Calculated properties

Calculations on NbTi5C2N4 [Amm2, no. 38] with r²SCAN+SOC (remark: doubtful: it includes the strain energy of another functional's geometry) yield an energy of formation of -1.07 eV per atom.

With LDA, we obtain for As4Se3SBr4 [Cm, no. 8] an energy of formation of -0.45 eV per atom.

With r²SCAN, we obtain for AuTaTi2 [Ama2, no. 40] an energy of formation of -0.31 eV per atom.

With optB88-vdW, we obtain for Au3Ag2In [P-6m2] an energy of formation of 0.03 eV per atom.

With PBEsol, we obtain for Al4Co2Rh [R-3m, no. 166] an energy of formation of -0.62 eV per atom.

Calculations on NbAu3SeS2Te [Cm, no. 8] with revTPSS (remark: doubtful: it includes the strain energy of another functional's geometry) yield an energy of formation of -0.23 eV per atom.

Calculations on ZrScLu2P4 [P2/m, no. 10] with r²SCAN yield an energy of formation of -1.73 eV per atom.

Calculations on TiCu3 [Pm-3m] with SevenNet-0 (machine-learned potential) yield an energy of formation of -0.05 eV per atom.

With HSE06, we obtain for CGeSi8 [R3m, no. 160] (remark: doubtful: it includes the strain energy of another functional's geometry) an energy of formation of 0.22 eV per atom.

Calculations on Cd2C3 [C2/m, no. 12] with RPA@r²SCAN yield an energy of formation of 0.83 eV per atom.

Calculations on HfTe3 [P21/m, no. 11] with r²SCAN+D3(BJ) yield an energy of formation of -0.74 eV per atom.

Calculations on PbGe3 [I-42d, no. 122] with PET-OMAD-S (machine-learned potential) yield an energy of formation of 0.15 eV per atom.

With PBEsol, we obtain for Li2GeMoN4 [I-4, no. 82] (remark: doubtful: two programs disagree under PBEsol) an energy of formation of -0.50 eV per atom.

Calculations on In5AlP2As4 [R3] with rSCAN (remark: doubtful: it includes the strain energy of another functional's geometry) yield an energy of formation of -0.41 eV per atom.

Calculations on Ca3Ga3Si2NbO14 [P321] with PBEsol yield an energy of formation of -2.69 eV per atom.

With optB86b-vdW, we obtain for AcRbTe2 [P63/mmc, no. 194] an energy of formation of -1.51 eV per atom.